With HSE06, we obtain for AuK3Na2O2Te (P-4m2, No. 115) (-1% biaxial strain parallel to (001)) a strain normal to the (001) plane of 0.517 %.